Simulation summary

Q: What does DFT-r2SCAN give for Mg4MnCd3S4Te4 (Cm)?
A: The hole effective mass mh* harmonically averaged over directions is 0.485 m_0, the largest single-site spin moment (m_max) is 4.415 μ_B and the enthalpy of mixing ΔH_mix from the Pmc21 end members MgCdSTe and MgMnSTe is -0.879 meV/atom.

Task: estimate the r2SCAN+rVV10 result for the (010) facet of orthorhombic intermetallic PtNi5Al6 (Cmmm, #65) (12.3 Å film).
Answer: mean density of states in a window of roughly ±0.2 eV centred on EF 0.433 states/eV per atom

Q: What does r2SCAN+rVV10 give for tetragonal SrRuAgP (strontium ruthenium silver phosphide) (P4/nmm, #129)?
A: The mean density of states in a window of roughly ±0.2 eV centred on EF is 0.444 states/eV per atom.

Task: estimate the DFT-HSE06 result for the (100) facet of tetragonal MgZn3O4 (magnesium zinc oxide) (I4/mmm, #139) (8.5 Å film).
Answer: electron affinity χ 2.92 eV

Q: What does r2SCAN+SOC give for tetragonal intermetallic MoRhPt (I4mm, #107)?
A: The mean density of states in a window of roughly ±0.4 eV centred on EF is 0.736 states/eV per atom.

Task: estimate the MACE-MPA-0 (machine-learned potential) result for inverse perovskite Ba3PbO.
Answer: Voigt–Reuss–Hill shear modulus 20.26 GPa, modulus of elasticity (Hill average) 50.85 GPa, elastic stiffness c11 61.15 GPa, elastic stiffness c12 21.27 GPa, elastic stiffness c44 20.48 GPa and isotropic Poisson ratio (VRH) 0.255

Task: estimate the SOGGA result for As substituting for P (4-fold site) in orthorhombic LaRh2P2 (lanthanum rhodium phosphide) (Fmmm, #69) (1 in 12).
Answer: mean density of states in a window of roughly ±0.4 eV centred on EF 0.420 states/eV per atom

Q: What does DFT-PBEsol give for a neutral As vacancy defect in tetragonal MgNi4As2 (magnesium nickel arsenide) (P4_2/mnm, #136) (28-atom cell, from the pure elements)?
A: The E_form is 1.93 eV.

Q: What does DFT-PBEsol give for tetragonal intermetallic Mg2HfZn3 (P4/mmm, #123)?
A: The bulk modulus K is 73 GPa.

Q: What does DFT-HSE06 give for Se substituting for As (next to 2 Ga and 2 In) in monoclinic InGa5P4As2 (Pm, #6) (1 in 4)?
A: The calculated gap between the highest occupied and lowest unoccupied levels is 0.000 eV.

Q: What does DFT-r2SCAN give for a neutral Cu vacancy defect (next to 5 Al, 6 Cu and 1 Ga) in triclinic intermetallic Cu7GaAl4 (P-1, #2) (24-atom cell, from the pure elements)?
A: The E_form is 0.89 eV.

Q: What does MACE-MPA-0 (machine-learned potential) give for a neutral Co vacancy (site 2 of 5) in Co7Ni5 (Pmm2) (36-atom cell, Co-rich)?
A: The E_form is 1.75 eV.

Task: estimate the DFT-r2SCAN result for the (11-20) facet of trigonal BaZrPd2Sb2 (barium zirconium palladium antimonide) (P-3m1, #164) (9.1 Å film).
Answer: mean nearest-neighbor separation 2.783 Å, separation of the film's two opposite outermost atomic planes 7.336 Å and minimum atomic pair distance r_min 2.607 Å

Task: estimate the r2SCAN+rVV10 result for the (100) facet of orthorhombic Cd2SeTe (Pmn2_1, #31) (8.9 Å film) (remark: doubtful: it includes the strain energy of another functional's geometry).
Answer: E_surf 0.39 J m-2

Q: What does DFT-r2SCAN give for Ag substituting for Cd (site 2 of 4) in trigonal Cd4Zn4S3Se5 (P3m1, #156) (25% Ag)?
A: The cell parameter a is 4.039 Å, the c is 27.26 Å, the average distance from the impurity site to the 4 nearest atoms is 2.555 Å and the volume change per atom is -1.563 %.

Q: What does DFT-r2SCAN give for Pb substituting for In in hexagonal intermetallic Sc3Pd2In3 (P-62m, #189) (1 in 9)?
A: The mean density of states in a window of roughly ±0.4 eV centred on EF is 0.535 states/eV per atom.

Task: estimate the DFT-r2SCAN result for the (010) facet of orthorhombic Mg2CdS2Se (Cmc2_1, #36) (7.1 Å film).
Answer: ionization energy 6.47 eV

Task: estimate the DFT-HSE06 result for the (010) facet of monoclinic intermetallic NbRh (P2_1/m, #11) (6.8 Å film).
Answer: vacuum work function 4.56 eV

Q: What does DFT-PBEsol give for vanadium substituting for In in thortveitite-type indium pyrosilicate (1 in 6)?
A: The total magnetic moment per cell is 2 μ_B and the largest single-site spin moment (m_max) is 1.602 μ_B.

Task: estimate the DFT-r2SCAN result for the (110) facet of tetragonal WRu3CoSi5 (tungsten ruthenium cobalt silicide) (P4mm, #99) (6.2 Å film).
Answer: mean nearest-neighbor separation 2.439 Å, separation of the film's two opposite outermost atomic planes 4.324 Å and minimum atomic pair distance r_min 2.260 Å

Q: What does PET-OMAD-S (machine-learned potential) give for neutral Ne in an interstitial position in tetragonal intermetallic Ca2IrPt3Al4 (P-4m2, #115) (30-atom cell, from the pure elements)?
A: The E_form is 3.56 eV.

Task: estimate the DFT-r2SCAN result for the (11-20) surface of HfZrAsP (P-3m1) (3.7 Å film).
Answer: vacuum work function 4.67 eV

Q: What does DFT-PBEsol give for the (100) facet of tetragonal intermetallic Co3Pt (I4/mmm, #139) (9.0 Å film)?
A: The vacuum work function is 4.93 eV.

Q: What does r2SCAN+rVV10 give for an atomically thin sheet of monoclinic ZrPt2Se5Te (Cm, #8) (1 layer) (remark: doubtful)?
A: The ionization energy is 5.38 eV.